DFT results

1. ScAlB₄ [Cmmm]: r²SCAN atomic volume 9.3 Å³ per atom
2. Ni₅MnTi₂O₁₂ [P1]: r2SCANh (remark: the magnetic order is undecided) highest magnetic moment on any atom 2.52 μ_B, net magnetization 0.00 T, lowest energy among non-FM spin configurations, referenced to FM -30 meV per magnetic atom
3. Ac₂Ge₂O₇ [P2₁2₁2₁]: r²SCAN ρ 6.62 g/cm³, decomposition energy (negative if stable) 22 meV atom⁻¹, E_coh 5.96 eV/atom
4. HfO₂(001) surface [Pnma]: r²SCAN ionization potential (IP) 7.84 eV
5. CuPd₃O₄ [Cmmm]: r2SCAN+rVV10 ρ 7.78 g/cm³, decomposition energy (negative if stable) 3 meV atom⁻¹, E_coh 4.27 eV/atom
6. Na₁₄Cu₇Ti₅Sn₂O₂₈ [C2/m]: r2SCAN+U calculated SOC-corrected band gap 1.73 eV
7. ordered BeSiAs₀.₅P₁.₅ [C2]: r2SCANh (remark: without LO-TO splitting) highest Γ-point phonon frequency 594 1/cm
8. LaSn3 [Cmcm]: r²SCAN ΔHf -0.56 eV/atom; vs experiment: LaSn3 (AuCu3 type, Pm-3m): formation enthalpy -60.6 kcal/mol
9. KZnGa₃P₄ [P3m1]: r²SCAN bulk modulus B0 61 GPa
10. Y2ZrBeB5 [P-6m2], spin-orbit: if heavy: r²SCAN logarithmically averaged phonon energy ħω_log 36.5 meV, clean-limit London penetration depth (r2SCAN, with any spin-orbit correction) 51 nm, intrinsic coherence length ξ0 (r²SCAN, SOC-corrected where applicable) 166 nm, r2SCAN pairing gap variation over the Fermi surface, with spin-orbit correction if any 120 %, λep⟨(ħω)²⟩ in r²SCAN, including any correction for spin–orbit coupling 1107 meV²
11. PbTiO₃ [R3m]: HSE ΔHf -2.35 eV/atom; vs experiment: PbTiO3 (macedonite, P4mm): formation enthalpy -1198.7 kJ/mol (298.15 K)
12. NaLiPbSnBi₆ [P3m1]: r2SCAN+rVV10 ΔHf -0.12 eV/atom
13. Be₂GeN₂(111) surface [Cmc2₁]: r²SCAN surface energy γ 1.60 J m⁻²
14. Y₃BiTe₂ [Immm]: r2SCAN+rVV10 ΔHf -1.43 eV/atom
15. B₂O₃-II: r²SCAN ρ 3.10 g/cm³, decomposition energy (negative if stable) 11 meV atom⁻¹, E_coh 6.71 eV/atom; vs experiment: density 3.11 g/cm³ (B2O3-II); B2O3 (phase not stated): cohesive energy 754.43 kcal/mol, or 6.5431 eV per atom (single crystal, atomization enthalpy at 298.15 K)
16. MgZrSb [P4/nmm]: r²SCAN ΔHf -0.64 eV/atom
17. Cu₃TeSe₂ [Imm2]: GGA-PBEsol bulk modulus B0 72 GPa
18. AlVO4 [I41md]: r²SCAN ΔHf -2.78 eV/atom
19. LiHfPdIn [F4̄3m], temperature: 600, bands: hse06, carriers: holes, doping: 19: strained cells' stresses (r2SCAN) longitudinal (P-wave) modulus fed into AMSET 207 GPa
20. Bi₂HgSe₂S₂ [R3̄m]: r2SCAN+D4 ρ 7.66 g/cm³, decomposition energy (negative if stable) 53 meV atom⁻¹
21. Na₂ZnSiO₄ [C222₁]: r²SCAN ΔHf -2.34 eV/atom
22. BiSb₃ [R3m]: r²SCAN magnetization M 0.00 μB per atom
23. GeTe [R3̄m]: r2SCAN+rVV10 decomposition energy (negative if stable) -36 meV atom⁻¹, DOS at EF 0.03 per eV per atom
24. LiTaWO₆ [R3]: r²SCAN G 63 GPa, Young's modulus (Y) 157 GPa